At the HSE06 on r2SCAN geometries level, an O atom (bonded to 1 In and 3 Zn; 3.48 Å from the defect) at two interstitial H from a split H2 (charge 0; as one H on metal and a hydroxyl; the metals nearest to either H are Zn at 1.7 Å, In at 2.1 Å, Zn at 2.5 Å, Zn at 2.5 Å and In at 2.7 Å) in a-InGaZnO4 (cooling rate 270 K/ps) (remark: such values missed their lab check; a learned potential made the glass) shows a ¹⁷O QCC (C_Q) of 1.58 MHz.

According to HSE06, Hf on Ga's site near the interface of amorphous HfO2 on amorphous InGa3Zn2O8 (6.2 Å into the amorphous InGa3Zn2O8 from interface 1, at a site bonded to 5 O, Fermi level at the VBM of amorphous InGa3Zn2O8, against hcp Hf and α-Ga) (remark: one site in one model; a hybrid's energy for a metal is a doubtful reference; not checked against measurements) has an E_form(q = +1) of -7.11 eV.